Computed values

* PtTiSe₃Te in P3m1, neutral V_Se defect (site 1 of 3), 24-atom cell, μi = μi(pure element): HSE06+D3(BJ) (remark: doubtful: it includes the strain energy of another functional's geometry) formation energy 2.92 eV
* Zr4S3OH4Br4 in R3m: rMS-RPBEl hole mass (harmonic mean over directions) 1.218 m_e
* Sb2SSe2 in R-3m, sheet, 2 layers: rev-vdW-DF2 ionization energy 5.46 eV
* GeSb2Te4 in Pbam, neutral Sb-on-Ge antisite, 28-atom cell: SCAN calculated gap between filled and empty levels 0.000 eV
* (001)-oriented Ni₂TiHf₂ surface in Immm, d_slab = 4.2 Å: r²SCAN work function 3.40 eV
* Ni₂CaSiAs in I4mm: HSE03 density of states within about 0.4 eV of the Fermi level 0.452 states/eV per atom
* ScPt2In in Fm-3m, (110) surface, 4.6 Å film: BLYP (remark: doubtful) work function 3.40 eV
* Ag₂TeS₃ in Cc, Mn_Ag defect (site 1 of 2), substitution level 1/12: r²SCAN net spin moment of the cell 4 μB, largest spin moment on one atom 4.224 μB
* Hf4IrAs in P4/mcc: LDA density of states within about 0.4 eV of the Fermi level 0.847 states/eV per atom
* La2Pt2In in P4/mbm: r²SCAN lattice constant a 7.959 Å, lattice constant c 3.912 Å, density 10.49 g/cm³, mean distance to the nearest neighbour 2.980 Å, shortest distance between two atoms 2.946 Å
* In8Te3Se2S3 in Cm, neutral Te vacancy (site 1 of 3), 48-atom cell, from the pure elements: optB88-vdW (remark: doubtful: it includes the strain energy of another functional's geometry) formation energy 0.60 eV
* Zn₂Sr₂Sb₂O in P6₃/mmc, neutral Srᵢ defect, 42-atom cell, μi = μi(pure element): r²SCAN+D3(BJ)-ATM (remark: doubtful) formation energy 2.06 eV
* ZnHgCd₂S₄ in Pmm2, neutral V_Cd defect, 32-atom cell, μi = μi(pure element): LDA (remark: doubtful: it includes the strain energy of another functional's geometry) formation energy 3.85 eV
* Ta10Ga6N in P-31m: TM (remark: doubtful: the average over energy may be far from the value at the Fermi level itself, and can even change the other way) density of states within about 0.4 eV of the Fermi level 0.399 states/eV per atom
* Fe₉Y₂La in R3̄m, neutral Fe_Y defect, supercell size: 36 atoms: SCAN+rVV10 density of states within about 0.4 eV of the Fermi level 0.793 states/eV per atom, spin polarisation near the Fermi level -57.40 %, net spin moment of the cell 62.7 μB, largest spin moment on one atom 3.062 μB
* SnMgAt₄ in C2/m: r²SCAN+rVV10 (remark: doubtful: it includes the strain energy of another functional's geometry) formation energy -0.91 eV per atom
* LaLuO3 in R-3, (10-11) surface, 9.6 Å film: MACE-MPA-0 (machine-learned potential) surface energy 1.29 J/m²
* VCr4Al, (101) film, about 8 Å thick, with Fe for the outermost Cr: PBEsol magnetic moment 0.38 μB per atom
* GaNb₄Sb₂ in I4/mcm: HISS density of states within about 0.4 eV of the Fermi level 0.288 states/eV per atom
* (100)-oriented Al₂AgCo surface in I4̄m2, d_slab = 7.3 Å: r²SCAN work function 4.25 eV
* Fr2ThI6 in P-3m1, (10-10) surface, 21.8 Å film: HSE06 electron affinity 2.09 eV
* CrNb₂ in I4/mmm, neutral V_Cr defect, 27-atom cell, Cr-rich growth conditions: r²SCAN formation energy 1.49 eV
* SnCu₈Ge in P422: rMS-RPBEl (remark: doubtful: it includes the strain energy of another functional's geometry) formation energy 0.14 eV per atom
* VH₄O₂Cl₂ in C2/m: PBEsol+U (remark: not the ground state) largest spin moment on one atom 2.805 μB
* AuBiTe3 in Cmc21: PBEsol formation energy -0.02 eV per atom
* LaFeSi2 in R-3m, (11-20) surface, 7.8 Å film: AM05 (remark: doubtful) work function 3.29 eV
* Al₃Ga₃In₂N₈ in R3m, Cd_Al defect (site 1 of 3), 16.7% Cd substitution: r²SCAN lattice constant a 3.034 Å, lattice constant c 60.60 Å, mean distance from the doped site to its 6 nearest neighbours 2.383 Å, change in volume per atom 3.197 %
* Pb₂VTi₅O in Cm: PBEsol density of states within about 0.4 eV of the Fermi level 0.916 states/eV per atom, energy of mixing from Ti6Pb2O and V6Pb2O in the P-3m1 structure -4.089 meV/atom
* Al₃Ir₂La in P6/mmm, Sr_La defect, substitution level 1/6: r²SCAN substitution energy 1.11 eV
* MnLaSiN in P4/nmm, neutral V_Si defect, supercell size: 32 atoms: PBEsol density of states within about 0.4 eV of the Fermi level 0.505 states/eV per atom, spin polarisation near the Fermi level 7.44 %, net spin moment of the cell 6.301 μB, largest spin moment on one atom 1.587 μB
* Al₂PtCa in R3m: r²SCAN+SOC density of states within about 0.2 eV of the Fermi level 0.386 states/eV per atom, mean Fermi velocity 7.034 10⁵ m/s
* Ga₂AuLa in R3̄m, neutral Ga_Au defect, 32-atom cell, μi = μi(pure element): r²SCAN+SOC formation energy 0.52 eV